[GGA-PBE] Ca2Au2O5 (P42/m): theoretical density = 7.11 g/cm³, atomization energy per atom = 4.27 eV per atom